Computed values

formula; symmetry; method; remark; net moment [μB per atom]
chalcopyrite CuAlSe2; #122; r²SCAN; -; 0.00
Sr2NiRh; P21/m; r²SCAN; -; 0.00
Ta2TeS2; #11; r²SCAN; -; 0.00
TiV2O4; #227; r²SCAN+U+rVV10; -; 0.00
Li2RuO3; #11; r²SCAN; the magnetic order is undecided; 0.17
KMo3Te3; P63/m; r²SCAN; -; 0.00
Mg6VO8; #225; HSE06; -; 0.00
Hf4C3; #166; r²SCAN; -; 0.00